Computed values

We ran r2SCAN on r2SCAN+rVV10 geometries on a surface O atom (bonded to Si, and to Si of the adsorbate; 0.1 Å above the adsorbate-free surface's top heavy atom) beside the adsorbed product of the step O-SiMe2(NMe2)* + H → O-SiMe(NMe2)* + CH4 (earlier: SiMe2(NMe2)2 binds at O-H and loses NMe2 as HNMe2) on silanol-terminated SiO2 (α-cristobalite, (101) face) with 4.9 single ≡Si–OH sites per nm² (coverage 0.61 per nm²) (remark: the product may have lower forms) and found that its Bader charge of O (ground state) is -1.63 e and its Bader charge of O (with the core hole, counting its charge) is -0.93 e.